Calculated properties

vdW-DF-cx run on PtAg3 (space group Pnnm, no. 58) finished: DOS within ~0.2 eV of E_F = 0.369 states/eV per atom